Computed values

Within BEEF-vdW, orthorhombic Fe2CoNi2Ir7 (space group Cmmm, orthorhombic) (superlattice with 1/1 periodicity) is found to have a net moment of 0.47 μB per atom.